formula  case  method  remark  electronic spin-state splitting E_doublet − E_quartet [eV]
gaseous CoCp(py)⁺  quartet, cation of: (cyclopentadienyl)(pyridine)cobalt  PBE0-D3(BJ)//ωB97X-D3(BJ)  the doublet is spin-contaminated, so the true gap may differ much  0.52